Compound  Space group  System  Method  Remark  Result
gaseous GeCl(OEt)⁺  -  doublet, cation of: chloro(ethoxo)germanium  ωB97X-D3(BJ)  -  distance between Ge and Cl 2.076 angstrom; distance between Ge and O 1.711 angstrom; Cl-Ge-O bond angle 114 °
an isolated pair of neutral Cl and As atoms  -  lowest electronic state found, head-on collision, by centre-of-mass energy  scalar-relativistic LDA  not checked against measurements  r_min at 1000 eV 0.515 angstrom; r_min at 3000 eV 0.3417 angstrom
bare monoclinic ZrO2(-111)  -  S atom (bonded to H and C, and to Zr of the surface; donating an H bond to O) of intact adsorbed EtSH, coverage 0.75 per nm²  r2SCAN+rVV10  -  S-H bond distance 1.37 angstrom; S-C bond distance 1.82 angstrom; adsorbate–surface S–Zr bond length 2.82 angstrom; r(H···O) as hydrogen-bond donor 1.88 angstrom; vertical offset Δz from the highest non-H atom of the pre-adsorption surface 1.6 angstrom
cubic ZnSe  F-43m  substitutional Co solute on the Zn site at a coherent (111) twin boundary, a rotation twin, charge 0  PBEsol on r2SCAN geometries  not checked against measurements  ΔE_seg (site adjacent to the fault plane, nearest position, negative = segregation favored) 0.025 eV; segregation energy at the lowest-energy site near the fault (negative = bound) 0.001 eV
surface step NiCl2* + SiH3* → NiCl* + SiH3Cl* on the silicon-terminated (111) face of NiSi2  -  -  harmonic transition-state theory on RPBE//rev-vdW-DF2  the saddle is only one stage's, and another may be higher; DFT didn't follow the whole path  log10 of the forward rate constant in s⁻¹ at 200 °C, per site at unit coverages 3.0; log10 of the forward rate constant in s⁻¹ at 300 °C, per site at unit coverages 4.5; log10 of the forward rate constant in s⁻¹ at 400 °C, per site at unit coverages 5.6; common logarithm of the rate constant of the back reaction in s⁻¹ per site, at 300 °C and unit coverages 2.7
the gas-phase dissociative electron attachment e⁻ + HfH(NMe2)2 → HfH(NMe2)⁻ + NMe2  -  -  ωB97M-V//ωB97X-D3(BJ)  not checked against measurements  minimum energy thermochemically required for the reaction at 0 K 3.79 eV
cubic RhAl  Pm-3m  slip along [001] on the (110) plane, under 2% tensile biaxial strain in the plane  LDA on r2SCAN geometries  not checked against measurements  unstable SFE with out-of-plane relaxation only 1547 mJ/m²
amorphous InGaZnO4 of low density (5.24 g/cm³)  -  Ga atom (bonded to 4 O; 2.79 Å from the defect) at an O vacancy (charge +2; the missing O was bonded to 1 In, 1 Ga and 1 Zn; nearest metals In at 2.2 Å, Zn at 2.7 Å, Ga at 2.8 Å, Zn at 3.0 Å and Zn at 3.2 Å)  r2SCAN meta-GGA  not checked against measurements; a learned potential made the glass; without the cell's charged background, about 0.2 eV higher per unit of positive charge; with the core hole its sign may differ  initial-state ΔBE(Ga 1s) vs. the Ga mean in the defect-free film 0.78 eV; initial-state contribution to the Ga 1s binding energy shift, referenced to the same atom with no defect present 0.69 eV
amorphous SiO2 with 4.1 OH per nm²  -  reaction O-H* + ZrCp(NMe2)3 → O-Zr(NMe2)3* + CpH (ZrCp(NMe2)3 = (cyclopentadienyl)tris(dimethylamido)zirconium), 1.45 nm² cell  r2SCAN+rVV10  includes a surface proton's move; one patch of a glass that a learned potential made; the slab has a lower form  length of the Zr-O bond created by the reaction, measured in the product 2.44 angstrom
amorphous Si3N4 functionalized with NH2 (4.3/nm²) and NH (4.3/nm²)  -  etch step (*N)2(*NH)SiF + H2O(g) → (*N)(*NH)SiF(OH) + *NH (H2O breaking the Si-N back bond (to *N)), at the Si that starts bonded to F at 1.61, N at 1.70, N at 1.78 and N at 1.82 Å, whose 1.82 Å bond breaks, 1.16 nm² cell  r2SCAN+rVV10  one patch of a glass that a learned potential made; one site of one small amorphous model; the surface is metastable, as it has a lower form; so low a frequency is only rough  lower bound on the magnitude of the TS imaginary frequency 157 cm-1
NH2NH adsorbed on Ru(0001) precovered with 9.8 F per nm²  -  1.02 nm² cell  rev-vdW-DF2  this method missed its lab check on clean surfaces  ΔE_form (ref. NH3(g) and H2(g)) -0.53 eV; adsorption energy difference from the bare surface (positive if weaker) -0.57 eV
surface reaction CH3CHCH* → CH2CHCH* + H* on the Si-terminated MnP-type RhSi(011) surface (axes b < a < c)  -  -  RPBE//rev-vdW-DF2  not checked against measurements  reaction energy with each species adsorbed separately 0.28 eV
amorphous In-Ga mixed oxide with a molar In-to-Ga ratio of 1:2  -  O atom (bonded to 2 In and 1 Ga; to 2 In and 2 Ga without the defect; 3.84 Å from the defect) at an O vacancy holding two H (charge +2; as one H on metal and a hydroxyl; the missing O was bonded to 1 In and 2 Ga; nearest metals Ga at 1.8 Å, In at 2.1 Å, Ga at 2.2 Å, In at 3.3 Å and Ga at 3.6 Å)  LAK on r2SCAN geometries  such values missed their lab check; a learned potential made the glass; the structure isn't a minimum in HSE06  ¹⁷O QCC (C_Q) 5.97 MHz
an extra Al atom in amorphous MgAl2O4  -  charge +1, Fermi level at mid-gap, mean over cells' lowest sites  r2SCAN+rVV10 on r2SCAN geometries  not checked against measurements; a learned potential made the glass  insertion energy relative to bulk Al 0.64 eV; E_sol vs. isolated Al atom -3.10 eV
atomic Br adsorbed on hydroxylated α-Al2O3(0001), with 15.3 bridging OH per nm²  -  coverage 0.73 per nm²  r2SCAN+rVV10  -  adsorption-induced deformation energy of the surface 0.15 eV; adsorbate-surface interaction energy E_int at the adsorbed geometry -1.14 eV; change in nonlocal dispersion energy on adsorption -0.15 eV; ΔE_ZPE on adsorption 0.01 eV; top harmonic vibrational wavenumber of the adsorbate 115 cm-1
reaction 8 Al(CH3CH(CH2)CH3)3(g) + RuCl2(CO)3(g) → RuAl6(s) + 2 AlCl(g) + 12 CH3CH(CH3)CH3(g) + 12 CH3C(CH2)CH3(g) + 3 CO(g)  -  -  ωB97M(2) with measured sublimation enthalpies and rev-vdW-DF2's formation energy of the solid  the same calculation in ωB97M-V missed its lab check  ΔrH(298 K) 0.73 eV